{"formula": "amorphous InGaZnO4 bearing 6.9 OH groups per square nanometer", "case": "N atom (in C12H29N3Ta; bonded to 2 C and Ta) of the adsorbed product of the step O-H* + Ta(NtBu)(NEt2)3 → O-Ta(NtBu)(NEt2)2* + HNEt2, surface coverage 0.86 nm⁻²", "xc": "r²SCAN+rVV10", "remark": "one small patch, and a learned potential made the glass; the surface is metastable, as it has a lower form; the product may have lower forms", "bonded N–C distance [Å]": 1.46, "bonded N–Ta distance [Å]": 2.00, "height above the topmost non-hydrogen atom of the adsorbate-free surface [Å]": 1.8}
{"formula": "(101)-oriented α-cristobalite SiO2 with a single-silanol surface concentration of 4.9 × 10¹⁴ cm⁻²", "case": "N atom (in C9H24N3O3Zr; bonded to 2 C and Zr; one of 3 alike) of the adsorbed product of the step O-Zr(NEtMe)3* + O3 → O-Zr(NEtMe)2(NMeCHMe-OOOH)* (earlier: Zr(NEtMe)4 binds at O-H and loses NEtMe as HNEtMe), surface coverage 0.61 nm⁻²", "xc": "r²SCAN+rVV10", "remark": "the product may have lower forms", "bonded N–C distance [Å]": 1.45, "bonded N–Zr distance [Å]": 2.06, "height above the topmost non-hydrogen atom of the adsorbate-free surface [Å]": 2.5}